{"formula": "oxygen-vacancy–fluorine complex near the interface of an amorphous Al2O3 film on amorphous InGaZn4O7", "case": "6.4 Å into the amorphous InGaZn4O7 from interface 1", "xc": "r2SCAN", "remark": "one site in one model; not checked against measurements", "Eb(F) referenced to F interstitial 7.0 Å inside a-InGaZn4O7, bound > 0, EF = EC of a-InGaZn4O7 [eV]": 1.19}